formula & space group & functional & result \\
\hline
Sc4PtIn3 & P4/mmm & DFT (r2SCAN) & density of states N(E) averaged over approximately E$_F$ ± 0.4 eV 0.756 states/eV per atom \\
rhombohedral Co$_7$IrGe$_8$ & R3 & DFT-PBEsol & density of states N(E) averaged over approximately E$_F$ ± 0.4 eV 0.593 states/eV per atom; ΔE$_{mix}$ vs. P213 CoGe and P213 IrGe 4.061 meV/atom \\